Formula  Space group  Theory  Smallest vertical gap relative to the band gap E<sub>g</sub>, both from DD-r2SCANH [eV]
Pb<sub>2</sub>Rb<sub>2</sub>O<sub>3</sub>  P4<sub>2</sub>/nnm  DD-r²SCANH with spin-orbit coupling  0.00
2H-AuAlO2  P63/mmc  DD-r²SCANH with spin-orbit coupling  0.73
AuKRbSb  Pmmn  DD-r²SCANH with spin-orbit coupling  0.00
cubic cesium hexabromostannate  -  DD-r²SCANH with spin-orbit coupling  0.00
Si7O2N7H3  P1  DD-r²SCANH  0.15
TlAlSi2Te6  P1  DD-r²SCANH with spin-orbit coupling  0.35
La<sub>3</sub>CI<sub>6</sub>  P-1  DD-r²SCANH with spin-orbit coupling  0.01
Be(BF4)F  Pnma  DD-r²SCANH  0.02